First-principles data

Ni4Pb2O9F2 (space group C2/m); PBE+U; largest on-site spin moment 1.490 Bohr magnetons